DFT results

Compound & Symmetry & Method & Resistivity times mean free path along worst axis [×10⁻¹⁶ Ω m²] \\
\hline
Hf2GeSb3 & P-4m2 & r2SCAN & 56.1 \\